First-principles data

MoCl5 adsorbed on a full inhibitor layer of octylphosphonic acid (bound by OctPO3H2 → PC8H18O3* + ½ H2; 5.0 per nm²), less one molecule per cell, on clean TiN(100) (supercell area 1.78 nm², p_gas = 10 Pa) was studied in transition-state theory on rev-vdW-DF2//r²SCAN+rVV10 (remark: not checked against measurements; each molecule is taken to wait as the bound ion; the adsorbed precursor is ionized, so this holds only at about one per cell; with estimated vibrations), where its lg θeq for molecular adsorption at 400 °C, with no reactions considered equals -4.5. Within transition-state theory on rev-vdW-DF2//r²SCAN+rVV10, MoOCl4 adsorbed on HfO2 (amorphous, 6.7 surface F per nm²) (supercell area 1.19 nm², p_gas = 10 Pa) (remark: not checked against measurements; one patch of a glass that a learned potential made; the slab has a lower form) is found to have a lg θeq for molecular adsorption at 250 °C, with no reactions considered of -2.2. MoCl5 adsorbed on a full inhibitor layer of phenylphosphonic acid (bound by PhPO3H2 → PC6H6O3* + ½ H2; 2.0 per nm²) on bare (110) face of tungsten (supercell area 1.48 nm², p_gas = 10 Pa) was studied in transition-state theory on rev-vdW-DF2//r²SCAN+rVV10 (remark: not checked against measurements; the adsorbed precursor is ionized, so this holds only at about one per cell; with estimated vibrations), where its lg θeq for molecular adsorption at 400 °C, with no reactions considered equals 0.0. Methoxo(methyl)bis(methylcyclopentadienyl)hafnium adsorbed on amorphous Al2O3 with 7.2 F per nm² (2.22 nm² cell, gas at 10 Pa) was studied in transition-state theory on optB88-vdW//r²SCAN+rVV10 (remark: not checked against measurements; one patch of a glass that a learned potential made; the slab has a lower form), where its lg θeq for molecular adsorption at 250 °C, with no reactions considered equals 0.0.